Simulation summary

bare monoclinic HfO2(-111), surface Hf atom (bonded to 6 O, and to Cl of the adsorbate; 1.3 Å below the adsorbate-free surface's top heavy atom; one of 2 alike) beside intact adsorbed MoOCl4, coverage 0.76 per nm² | HSE06 ΔSCF on r2SCAN+rVV10 geometries (remark: its lab check passed, but had no case like this; its calibration, in a metal, may not carry over; less sure for a transition metal in a compound) | core-level Hf 4f7/2 binding energy (from the vacuum level of the adsorbate-free surface, calibrated to one measured line): 21.62 eV